DFT results

compound, case, method, remark, free-surface segregation energy from an interstitial site in bulk TiSi2 (negative if bound) (solute on the TiSi2 fracture surface) [eV]
interstitial F at the coincidence interface of C54 TiSi2(001) with Ru(0001), "one solute atom every 0.79 nm², ruthenium strained 2% and 1.4% to fit a 1:3 ratio of surface cells at 29.9° rotation, in the setting with a shortest and c longest", DFT (r2SCAN), "not checked against measurements; an idealized interface, with no sites tried inside the Ru; the conductor would break within itself first", -4.59